We ran DD-r2SCANH on Nd2Zr2O7 in Fd-3m (remark: 4f levels left out) and found that its calculated bandgap energy is 6.01 eV. We ran r2SCAN+rVV10 on the (121) surface of PbSnS2 in Pmn21 and found that its surface energy γ is 0.45 J m⁻². When the (100) surface of AlVMoO7 in Pnma is calculated with r2SCAN+U, the ionization potential (IP) is 8.49 eV. When SnRhTh in P-62m, #189 is calculated with DFT-LDA, the formation enthalpy is -0.94 eV atom⁻¹. When a vanadium-for-W substitution in tungsten trioxide in Pnma, #62 is calculated with r2SCAN, against HSE06's band edges, the donor ionization energy ΔE_D from the conduction band edge is 1.89 eV, the acceptor ionization energy ΔE_A from the valence band edge is 1.21 eV and the distance of the deepest charge transition level from the closer band edge is 1.21 eV. When Cu4Ca3(011) surface in Cmcm, #63 is calculated with r²SCAN, the surface energy γ is 0.79 J m⁻². When the (10-11) surface of Zr2SnC MAX phase in P63/mmc is calculated with r²SCAN, the surface energy γ is 1.76 J m⁻². We ran r²SCAN on Mn4N3 in I4/mmm, #139 and found that its maximum magnetic moment on an individual atom is 3.33 μB, its magnetisation μ_0M is 0.13 T, its magnitude of the spin polarisation of the Fermi-level density of states is 47 % and its lowest energy among non-FM spin configurations, referenced to FM is -198 meV per magnetic atom. When TaRhAl in Pnma is calculated with r²SCAN, the spin polarization P of the electric current (P < 0 for minority spin) is 0.00 %, the minimum directional plasma frequency is 2.74 eV, the largest principal value of the plasma frequency tensor is 3.06 eV, the ρ × λ is 17.7 10⁻¹⁶ Ω m², the ρλ along the best axis is 15.5 10⁻¹⁶ Ω m² and the ρλ figure of merit along the least favorable axis is 20.5 10⁻¹⁶ Ω m². When the (021) surface of GdFeNi4 in Cmmm is calculated with r²SCAN, the work function is 4.01 eV. When AuRu16Si15 in Fm-3m, #225 is calculated with r²SCAN, the bulk modulus B is 275 GPa. When PtSbI in Pmmn, #59 is calculated with r2SCAN+rVV10, the total magnetic moment per atom is 0.00 μB per atom.